crystal  symmetry  case  theory  remark  result
monoclinic ordered Hf₀.₅Zr₀.₅O₂  Pc, no. 7  hafnium–oxygen divacancy, polar orthorhombic phase, Hf and Zr in alternate (001) planes, charge -3, spin 1/2, on the O site with 2 Hf and 1 Zr at a mean 2.11 Å, about C1 symmetry, nucleus: O with 2 Hf at 2.10 to 2.32 Å and 2 Zr at 2.14 to 2.25 Å, 2.25 Å from the atom with the most spin  HSE06  -  Fermi contact hyperfine coupling a_iso of ¹⁷O -16.4 MHz; ¹⁷O anisotropic hfi parameter (A∥ − a)/2 -4.74 MHz; ¹⁷O CQ -1.17 MHz; ηQ 0.86; ∫(ρ↑ − ρ↓) dV over the atom's Voronoi cell 0.078 electrons; integrated s spin density inside the atomic PAW sphere 0.002 electrons
InGaZnO₄ (amorphous)  -  Zn atom (neighbours O at 1.90, 1.91 and 2.12 Å; H at 1.63 Å; nearest metal Ga at 3.00 Å; 1.63 Å from the defect) at an O vacancy holding two H (charge 0; as two H on metals; the missing O was bonded to 2 Ga and 1 Zn; nearest metals Ga at 1.7 Å, Ga at 1.9 Å, Zn at 2.0 Å, Zn at 3.8 Å and In at 3.9 Å)  HSE06 on r²SCAN geometries  such values missed their lab check; a learned potential made the glass  zinc-67 quadrupolar coupling C_Q 31.8 MHz; asymmetry parameter η of the electric field gradient tensor 0.62
Ag  Fm-3m  slip by 1/6[11-2] on (111)  r2SCAN  -  magnitude of the slip displacement vector 1.676 Å
single N atom adsorbed on clean TiN(111) with Ti as the outermost layer  -  -  rev-vdW-DF2  the program warned about an electronic state  closest Ti separation at the diffusion saddle point (lowest-barrier hop) 1.86 Å; Δz from the clean surface's topmost atom, at the saddle point of the hop with the lowest activation energy 1.25 Å; net atomic charge from Bader analysis at the saddle of the easiest hop -1.38 e; absolute Hirshfeld spin moment of the adatom at the saddle point of the easiest hop 0.00 μB
amorphous Al2O3 with 7.2 OH per nm²  -  C atom (bonded to 2 H, N and C; one of 2 alike) of intact adsorbed SiH3(NEt2), coverage 0.90 per nm²  r²SCAN ΔSCF on r²SCAN+rVV10 geometries  not checked against measurements; one small patch, and a learned potential made the glass; the surface is metastable, as it has a lower form  core-level C 1s binding-energy shift (relative to C bonded to 2 H, N and C in gaseous SiH3(NEt2)) -0.23 eV; initial-state part of the C 1s shift (relative to C bonded to 2 H, N and C in gaseous SiH3(NEt2)) 0.76 eV; final-state (screening) part of the C 1s shift (relative to C bonded to 2 H, N and C in gaseous SiH3(NEt2)) -0.99 eV
a 6-atom Ag cluster on bare TiC(100)  -  lowest form found, unreacted with the surface  r²SCAN+rVV10  this method missed its lab check  energy per atom to break the cluster up completely into isolated adatoms on the surface 0.65 eV; E_(N−1) + E1 − EN (adsorbed clusters and isolated adatom) 0.95 eV; energy per atom relative to the bulk metal 0.70 eV; per-atom atomization energy of the supported cluster, to free atoms and the bare surface 2.47 eV; dissociation energy into adsorbed 4-atom and 2-atom clusters 1.25 eV; dissociation energy into adsorbed 3-atom and 3-atom clusters 0.99 eV
*CH₂CH → *CH₂ + *CH on the Si-terminated (110) facet of Mo₃Si  -  -  harmonic transition-state theory on r²SCAN+rVV10//rev-vdW-DF2  the same calculation in rev-vdW-DF2 missed its lab check on barriers  200 °C forward rate constant, log10(k/s⁻¹) 0.7; 300 °C forward rate constant, log10(k/s⁻¹) 2.9; 400 °C forward rate constant, log10(k/s⁻¹) 4.4; lg(k_rev/s⁻¹) at 300 °C, site-normalised, unit coverages 5.6
amorphous In-Ga-Zn oxide (In:Ga:Zn = 2:3:1)  -  O atom (bonded to 3 In and 1 Zn; 2.97 Å from the defect) at an O vacancy holding two H (charge +2; as one H on metal and a hydroxyl; the missing O was bonded to 1 In and 2 Ga; nearest metals Ga at 2.0 Å, In at 2.0 Å, Ga at 2.5 Å, Zn at 3.5 Å and Ga at 3.5 Å)  HSE06 on r²SCAN geometries  such values missed their lab check; a learned potential made the glass  ¹⁷O C_Q 1.43 MHz
bare Ru(0001)  -  Al atom (in CH3Al; bonded to C, and to 3 Ru of the surface) of reacted AlMe2Cl (split into CH3Al (on Ru), CH3 (on Ru) and Cl (on Ru)), coverage 0.99 per nm²  r²SCAN ΔSCF on r²SCAN+rVV10 geometries  not checked against measurements; other products may be lower  Al 2p3/2 XPS chemical shift vs. gas-phase Al(CH3)2Cl (its Al bonded to 2 C and Cl), corrected by adding the work function of the surface without the adsorbate -3.24 eV; initial-state part of the Al 2p3/2 shift (relative to Al bonded to 2 C and Cl in gaseous AlMe2Cl, after adding the adsorbate-free surface's work function) 0.32 eV; final-state (screening) part of the Al 2p3/2 shift (relative to Al bonded to 2 C and Cl in gaseous AlMe2Cl, after adding the adsorbate-free surface's work function) -3.56 eV
gas-phase reaction Y(guan)3 → Y(guan)2 + guan  -  guan: N,N'-diisopropyl-2-dimethylamidoguanidinato  a collision-limit estimate on PBE0-D3(BJ)  not checked against measurements; the functionals disagree widely  log₁₀ of the upper-bound high-pressure-limit rate coefficient in s⁻¹ at 200 °C -30.3; log₁₀ of the upper-bound high-pressure-limit rate coefficient in s⁻¹ at 300 °C -21.0; log₁₀ of the upper-bound high-pressure-limit rate coefficient in s⁻¹ at 400 °C -14.4
surface reaction MoF₂_ads → MoF_ads + F_ads on single-crystal Mo(111)  -  -  r²SCAN+rVV10//rev-vdW-DF2  this method puts whole depositions too far uphill  ΔE_rxn (species adsorbed separately) 0.23 eV
MoF₄Cl⁺ formation from gas-phase MoF₄Cl₂ (e⁻ + MoF₄Cl₂ → MoF₄Cl⁺ + Cl + 2e⁻)  -  -  B2GP-PLYP-D3(BJ)//ωB97X-D3(BJ)  not checked against measurements  Eth (thermochemical, 0 K) 11.57 eV
one Al atom on free-standing monolayer 1H-MoS2 with two S vacancies, one in each face and as close as they can be, at 2% biaxial tension  -  -  HSE06+rVV10 on r²SCAN+rVV10 geometries  the same calculation in r2SCAN+rVV10 missed its lab check  depth of the deepest binding site below the free-atom energy (positive if bound) 3.42 eV; saddle-point energy for permeation relative to the free atom -1.71 eV; ΔE at the most stable site, relative to an adatom on the defect-free sheet -1.39 eV; energy relative to an adatom on the pristine sheet at the transition state for passing through 0.32 eV
Mg-doped layered hexagonal ZnO (16.7% of cation sites, layers held flat)  -  Zn₄₀Mg₈O₄₈ SQS supercell, one configuration, coherent with wurtzite (0001) at -2% biaxial strain  HSE06 on r²SCAN+rVV10 geometries  not checked against measurements  energy relative to the wurtzite film 363.0 meV per formula unit
β-Si3N4  P63/m  Ti on Si's site, charge -1, spin 1/2, about Cs symmetry, nucleus: Si with 4 N at 1.67 to 1.76 Å, 2.97 Å from the atom with the most spin  PBEsol on HSE06 geometries  the isotropic part lacks core polarization  isotropic part of the ²⁹Si hyperfine tensor -31.7 MHz; anisotropic part b of the silicon-29 hyperfine interaction (where A∥ = a + 2b) -0.77 MHz
aqueous equilibrium C6H22N4⁴⁺ ⇌ C6H21N4³⁺ + H⁺  -  ligand, in any protonation state: triethylenetetramine  LC-ωPBE-D3(BJ)/SMD//B3LYP-D4 with no outer waters and a literature proton hydration energy  the same calculation in ωB97M-V/SMD missed its lab check; the method's mean absolute error on like measurements is 3.8 log units  negative base-10 logarithm of the acid dissociation constant at 25 °C 2.1